interphase-boundary diffusion of B along coincidence-matched W(110)/N-terminated TiN(111), 14:13 lattice match, 0.8° rotation, strains of 0.8% and -2.2% in TiN by DFT (PBEsol) (remark: the same calculation in r2SCAN missed its lab check; an idealized interface) => energy of the substitutional B above the most stable state of B there 0.72 eV, energy of the interstitial B above the most stable state of B there 0.00 eV
B diffusion within the Σ5 symmetric tilt grain boundary with (310) boundary plane and [001] tilt axis in fcc Cu by DFT (r2SCAN) (remark: this method missed its lab check) => energy of the substitutional B above the most stable state of B there 0.80 eV, energy of the interstitial B above the most stable state of B there 0.00 eV